r2SCAN ΔSCF run on 2H-WSe2 (space group P63/mmc), vacancy of W next to a vacancy of W, 2H polytype, at the measured lattice, charge 0, atom: Se with 2 Se at 2.49 to 2.59 Å and 1 W at 2.51 Å, bonded to the defect's own Se (remark: such values missed their lab check, which had only other elements) finished: Se 3d core-level shift (CLS) referenced to the ideal bulk crystal = 0.21 eV, initial-state contribution to the Se 3d core-level shift relative to the perfect crystal = 0.74 eV, screening contribution to the Se 3d binding-energy shift with respect to the pristine crystal = -0.53 eV